DFT results

| Formula | Case | Theory | Remark | Interatomic distance between the reacting cobalt and oxygen atoms at the transition state [angstrom] | Interatomic distance between the reacting cobalt and carbon atoms at the transition state [angstrom] |
|---|---|---|---|---|---|
| methylated amorphous SiO2 (a model of SiOCH), with 2.8 Si-CH3 and 1.4 OH per nm² | reaction [C2H3O2]* + CoCp(CO)2 → [C2H3O2]Co(C5H5)(CO)* + CO (CoCp(CO)2 = dicarbonyl(cyclopentadienyl)cobalt) at a full inhibitor layer of acetic acid (bound by AcOH + OH* → C2H3O2* + H2O; 0.7 per nm²), 1.45 nm² cell | r2SCAN+rVV10 | one patch of a glass that a learned potential made; the slab may have a lower form | 2.02 | 2.47 |